First-principles data

Calculations on CsGeIBr2 (space group P4/mmm, no. 123) with r²SCAN yield a density of 4.451 g/cm³, a mean distance to the nearest neighbour of 3.051 Å, a lattice constant a of 5.574 Å, a lattice constant c of 5.911 Å and a mean distance from the Ge site to its 6 nearest neighbours of 2.843 Å. With LDA, we obtain for a 2D sheet of iridium dioxide (IrO2) a density of states within about 0.2 eV of the Fermi level of 0.836 states/eV per atom. With PBEsol, we obtain for Y5Sb3 (space group P63/mcm, no. 193) (+2% uniaxial strain along [1-100]) a mean transverse strain of -0.527 %. Calculations on MoCrSi2 (space group P21, no. 4) (+0.8% biaxial strain in the (100) plane) with PBEsol yield a volume of 13 Å³ per atom.